Calculated properties

* Cr3N [P6322], (11-20) surface, 11.5 Å film: hybrid DFT (HSE06) electron work function 3.6 eV
* YTaAl [No. 129]: PET-OMAD-S (machine-learned potential) G$_{VRH}$ 29.85 GPa, Young's modulus E in the Hill approximation 79.78 GPa, stiffness matrix element C11 105.4 GPa, stiffness matrix element C12 92.55 GPa, stiffness matrix element C13 48.91 GPa, stiffness matrix element C33 140.3 GPa
* K2MnH6 [Fm-3m], Bi substituting for Mn, 1 in 4: hybrid DFT (HSE06) calculated max. energy gap near E$_{F}$ 1.452 eV, calculated HOMO-LUMO energy gap ΔE$_{HL}$ 0.554 eV, maximum atom-resolved spin moment 2.671 μB
* Zr$_{2}$TiMoC$_{4}$ [No. 160], B$_{\mathrm{C}}$ center (next to 3 Mo and 3 Zr), site fraction 1/16: r2SCAN+SOC density of states within about 0.4 eV of the Fermi energy 0.249 states/eV per atom
* geikielite (MgTiO3) [R-3], Ru substituting for Mg, 1 in 8: r2SCAN+D3(BJ) substitution energy E$_{sub}$ 5.6 eV
* rutile HfO2 [P42/mnm], (001) surface, 9.6 Å film: DFT (r2SCAN) specific surface energy 2.0 J/m²
* (110)-oriented VMn$_{5}$Ga$_{4}$ surface [No. 123], 4.0 Å slab: DFT-PBEsol (remark: doubtful) electron work function 4.7 eV
* PtAgCu2 [P4/mmm]: EV93 density of states within about 0.4 eV of the Fermi energy 0.405 states/eV per atom
* Sn$_{3}$GeSi$_{8}$ [No. 156], neutral V$_{\mathrm{Sn}}$ center (next to 3 Ge and 1 Sn), supercell size: 48 atoms: DFT-PBEsol calculated HOMO-LUMO energy gap ΔE$_{HL}$ 0.000 eV
* W3Se2Te4 [P-6m2], Sb substituting for Se, 1 in 8: r2SCAN+rVV10 calculated max. energy gap near E$_{F}$ 0.589 eV, calculated HOMO-LUMO energy gap ΔE$_{HL}$ 0.000 eV
* Ba$_{4}$Mg$_{4}$Si$_{3}$Ge [No. 6]: DFT-PBEsol bulk elastic modulus 38 GPa
* (110)-oriented CaAgGe$_{2}$ surface [No. 62], 9.2 Å slab: hybrid DFT (HSE06) electron work function 4.0 eV